We ran WC on Hg2SiSeS3 [P1, triclinic] (remark: doubtful: it includes the strain energy of another functional's geometry) and found that its mixing energy relative to Hg2SiS4 and Hg2SiSe4 in the I-4 structure is 1.455 meV per atom.
We ran DFT-PBEsol on K3ScNb2O8 [P-3m1, trigonal] and found that its Debye temperature derived from elastic moduli is 368.6 K.
We ran DFT-r2SCAN on Cu2HgGeSe2Te2 [Fmm2] and found that its ΔEf is -0.2 eV per atom.
We ran DFT-PBEsol on ordered Hf0.5Ti0.5SiC2 [P3m1, trigonal] and found that its hole effective mass mh* harmonically averaged over directions is 1.887 m_0.
We ran DFT-HSE06 on W2TiSe4Te2 [P3m1, trigonal] (in the unit cell of W2CrSe4Te2) and found that its calculated bandgap is 0.0 eV.
When indium phosphate (InPO4) [I4_1/amd, tetragonal] (in the unit cell of LuPO4) is calculated with HSE03, the calculated Eg^dir is 4.414 eV.
We ran r2SCAN+rVV10 on MgScPt [I4mm, tetragonal] and found that its mean atomic volume is 18 Å^3/atom.
We ran r2SCAN+D3(BJ) on Zr2SnPtS8 [P3m1, trigonal] (in the unit cell of Zr2SnPtSe8) (remark: without LO-TO splitting) and found that its maximum zone-center phonon frequency (no LO-TO splitting) is 336 cm^-1.